First-principles data

formula & space group & theory & result \\
\hline
tetragonal Co1 Cu1 Mg6 O8 & No. 123 & r²SCAN+U & stiffness coefficient c$_{11}$ 298 GPa; stiffness coefficient c$_{12}$ 110 GPa; stiffness coefficient c$_{13}$ 111 GPa; stiffness coefficient c$_{33}$ 312 GPa; stiffness coefficient c$_{44}$ 134 GPa; stiffness coefficient c$_{66}$ 131 GPa \\
orthorhombic Mn1 Ta1 V1 & No. 74 & r²SCAN & shortest V–Mn bond length 2.46 Å; shortest Ta–Mn bond length 2.86 Å \\